Computed values

SevenNet-0 (machine-learned potential) run on barium ferroniobate (#38) finished: shear modulus (VRH average) = 63.25 GPa, E_VRH = 161.4 GPa, polycrystalline Poisson's ratio ν (Hill average) = 0.276, longitudinal sound velocity vl (polycrystalline) = 5.774 km s⁻¹, polycrystalline shear wave velocity = 3.210 km s⁻¹, θD from elastic constants = 441.1 K
LDA run on indium monoarsenide, +1.5% strain applied along the [111] axis finished: lowest zone-center optical phonon frequency (negative if imaginary) = 212.1 cm⁻¹
HSE06@PBE run on LaY3O6 (R3), -0.5% biaxial strain in the (0001) plane finished: calculated electronic band gap = 5.98 eV
LDA run on HfTiS6, sheet, +2% biaxial strain in its plane finished: directionally averaged hole effective mass (harmonic mean) = 0.483 m_e, strain energy per atom = 7.018 meV atom⁻¹, avg. in-plane σ2D (tension > 0) = 2.701 N/m